DFT results

Cl substituting for Mo at the (211) twin boundary in C11b MoSi2, one solute atom per 0.85 nm² | r2SCAN (remark: not checked against measurements; the solute relaxes over 1 Å off that site) | solute binding energy at the most stable site relative to a substitutional site in bulk MoSi2, negative if bound -2.58 eV